formula, symmetry, system, theory, remark, E_surf [J/m^2]
SnSTe, "Imma, #74", "(110)-oriented surface, thickness t = 11.1 Å", PET-OMat-S (machine-learned potential), -, 0.18
CaYCu2Ge2 (calcium yttrium copper germanide), "P-3m1, #164", "(11-20)-oriented surface, thickness t = 8.4 Å", HSE06, doubtful: it includes the strain energy of another functional's geometry, 1.29
AgHg2InS4 (silver mercury indium sulfide), "Cm, #8", "(010)-oriented surface, thickness t = 6.2 Å", MS-PBEl, doubtful: it includes the strain energy of another functional's geometry, 0.07
CrPt intermetallic, "P4/mmm, #123", "(101)-oriented surface, thickness t = 10.8 Å", PBEsol, not the ground state; doubtful, 2.14